With rev-vdW-DF2, we obtain for SnGe₃S₄ (Pm, no. 6) a hole effective mass mh* harmonically averaged over directions of 0.434 m₀. Calculations on moschelite (HgI) (I4/mmm, no. 139) (+1.5% axial strain along [100] at fixed cross-section) with LAK (remark: doubtful) yield a hole effective mass mh* harmonically averaged over directions of 0.639 m₀. With PBEsol, we obtain for ZnMg₅O₆ (C2/m, no. 12) (remark: doubtful) a hole effective mass mh* harmonically averaged over directions of 2.342 m₀. Calculations on AlIn₂ScN₄ (Fmmm, no. 69) with PBE (remark: doubtful) yield a hole effective mass mh* harmonically averaged over directions of 0.689 m₀. Calculations on BiNaO₂ (R-3m, no. 166) with PBE yield a hole effective mass mh* harmonically averaged over directions of 2.159 m₀ and an energy per atom referenced to the P4mm structure of 96.29 meV atom⁻¹. With PBE, we obtain for WSnO₅ (Pmm2, no. 25) (remark: doubtful) a hole effective mass mh* harmonically averaged over directions of 1.792 m₀. With PBE+D3, we obtain for AlGaIn₂O₆ (Cm, no. 8) (remark: doubtful) a hole effective mass mh* harmonically averaged over directions of 2.072 m₀. Calculations on GaIn₃Se₄ (P3m1, no. 156) (uniaxial strain ∥ [0001]: -0.5%) with LDA (remark: doubtful: the gap is so narrow that the bands may be inverted) yield a hole effective mass mh* harmonically averaged over directions of 0.076 m₀. With PBEsol+D3, we obtain for a sheet of GeSnI4 (+1.5% biaxial strain in its plane) (remark: doubtful) a hole effective mass mh* harmonically averaged over directions of 0.950 m₀. Calculations on LiCuCl2 (P4/mmm) with PBEsol yield a hole effective mass mh* harmonically averaged over directions of 0.869 m₀. Calculations on Ta₂O₅ (Pmmn, no. 59) with PBE yield a hole effective mass mh* harmonically averaged over directions of 2.294 m₀. With r2SCAN, we obtain for HgNBr (P21/c) (at 4 GPa) a hole effective mass mh* harmonically averaged over directions of 0.418 m₀. With PBE, we obtain for TaLa₃O₇ (Cmmm, no. 65) (-1% (001) biaxial strain) a hole effective mass mh* harmonically averaged over directions of 2.101 m₀, an E_strained − E_unstrained of 2.296 meV atom⁻¹ and an avg. in-plane stress (+ = tension) of -2.154 GPa. Calculations on Ge₃Si₇ (Cm, no. 8) with PBE yield a hole effective mass mh* harmonically averaged over directions of 0.190 m₀. Calculations on CuPt-ordered GaInP₂ (R3m, no. 160) (uniaxial strain ∥ [0001]: +1%) with PW91 yield a hole effective mass mh* harmonically averaged over directions of 0.126 m₀, an E_strained − E_unstrained of 0.897 meV atom⁻¹ and a uniaxial stress (tension positive) of 1.229 GPa. With PBE, we obtain for Al2SeS (P-6m2) a hole effective mass mh* harmonically averaged over directions of 0.515 m₀.